ZrTi3S8 (P1); DFT-r2SCAN; formation energy from the elements -1.46 eV atom⁻¹
CaAg3Ga2 (Cmmm), -2% (001) biaxial strain; MACE-MPA-0 (machine-learned potential) (remark: without LO-TO splitting); top zone-centre optical mode 207 cm⁻¹
BaSrAuAs (F-43m); DFT-HSE06 (remark: without LO-TO splitting); top zone-centre optical mode 107 cm⁻¹
ordered BeS0.5Se0.5 (P-4m2), 2 GPa; DFT-HSE06; calculated direct gap Eg,dir 3.577 eV
NbMoSi4 (P4/mmm); DFT (LDA); calculated Eg 0.00 eV
La2NiZn (Amm2), 6 GPa; PET-OMat-S (machine-learned potential); lowest zone-center optical phonon frequency (negative if imaginary) 66.78 cm⁻¹
Hf2PtSe3STe2 (Cm); BEEF-vdW; formation energy from the elements -0.83 eV atom⁻¹
Sn2Ta3SbO12 (P1); DFT-PBEsol; calculated Eg 1.71 eV
C15 LaRh2; vdW-DF3-opt1; lowest zone-center optical phonon frequency (negative if imaginary) 62.28 cm⁻¹
Ca6Mg2C (Fm-3m); DFT-PBEsol; Hill-averaged shear modulus GH 12.48 GPa; Hill Young's modulus EH 32.17 GPa; elastic stiffness c11 34.77 GPa; elastic stiffness c12 20.63 GPa; elastic stiffness c44 18.26 GPa; Voigt-Reuss-Hill Poisson ratio ν_VRH 0.288
Ti3ReNi2 (P4/mmm), uniaxial [100] strain of -3%; DFT-PBEsol (remark: without LO-TO splitting); top zone-centre optical mode 295 cm⁻¹
Zr8Ni3Ge (P422); DFT-PBEsol; cell volume per atom 18.2 Å^3/atom
HfPd5Zn (P4/mmm); DFT-PBEsol; electronic density of states near the Fermi level (within about 0.2 eV) 0.543 states/eV per atom; Hill-averaged shear modulus GH 61.83 GPa; Hill Young's modulus EH 164.8 GPa; elastic stiffness c11 233.3 GPa; elastic stiffness c12 121.8 GPa; elastic stiffness c13 141.6 GPa
Au4Sn (I4/m); DFT-PBEsol; formation energy from the elements -0.06 eV atom⁻¹
ordered Sn0.125Si0.875 (Cm), -0.8% (001) biaxial strain; DFT-HSE06 (remark: without LO-TO splitting); top zone-centre optical mode 523 cm⁻¹
MnPt8 (I4/mmm); DFT-PBEsol (remark: without LO-TO splitting); top zone-centre optical mode 212 cm⁻¹
LaLu3S4F4 (Imm2); r2SCAN-L; me* 0.44 m₀
ordered Mg0.75Zn0.25Se (R-3m); HISS+SOC; calculated Eg 2.06 eV
Zn3Cu (I4/mmm); PET-MAD-S 1.6 (machine-learned potential); cell volume per atom 13.2 Å^3/atom
alpha-Sn (Fd-3m), +4.5% shear strain between [110] and [001]; DFT-HSE06; electronic density of states near the Fermi level (within about 0.2 eV) 0.026 states/eV per atom
ZrMn2O6 (P-31m), constrained to the TiMn2O6 lattice; DFT-PBEsol (remark: without LO-TO splitting); top zone-centre optical mode 848 cm⁻¹
monoclinic Cu2GeS3, +0.5% (010) biaxial strain; DFT-HSE06; cell volume per atom 18.8 Å^3/atom
La3Y2LuSb3As3 (Cm); DFT-r2SCAN; lowest zone-center optical phonon frequency (negative if imaginary) 76.45 cm⁻¹
NbSi4C5 (I-4m2); DFT-r2SCAN; elastic stiffness c33 369.8 GPa; elastic stiffness c44 124.9 GPa; Voigt-Reuss-Hill Poisson ratio ν_VRH 0.265; polycrystalline longitudinal elastic wave velocity vl 9.733 km/s; polycrystalline shear wave velocity 5.505 km/s; Debye temperature ΘD from the average sound velocity 816.7 K
HfTiN2O (I4mm), -1.6% biaxial strain in the (110) plane; BLYP+U; low-frequency dielectric constant 22.7
Sc2CoIn (Cmmm); DFT-PBEsol; electronic density of states near the Fermi level (within about 0.4 eV) 0.608 states/eV per atom; DOS spin polarization near EF 2.08 %; maximum spin magnetic moment on a single atom 0.632 μB
ScNaTe2 (P-3m1); PET-OMat-S (machine-learned potential); cell volume per atom 29.5 Å^3/atom
Hf2ZrAl3 (Cmmm); DFT-PBEsol; Debye temperature ΘD from the average sound velocity 353.2 K
KRbSiF2Cl4 (Cm); DFT-r2SCAN (remark: doubtful: two programs disagree under PBEsol); lattice parameter c 6.895 Å
In3Al2SbTe6 (C2/m); DFT-r2SCAN; polycrystalline longitudinal elastic wave velocity vl 3.112 km/s; polycrystalline shear wave velocity 1.709 km/s; Debye temperature ΘD from the average sound velocity 182.7 K
SnSi5 (C2/m); MACE-MPA-0 (machine-learned potential); cell volume per atom 22.6 Å^3/atom
ZrAgGa2 (P4/mmm), +1.5% (001) biaxial strain; DFT-PBEsol; electronic density of states near the Fermi level (within about 0.2 eV) 0.349 states/eV per atom; average electron speed at the Fermi level 6.379 10⁵ m/s; ΔE vs. the undeformed cell 4.149 meV/atom; average in-plane stress (tensile positive) 2.418 GPa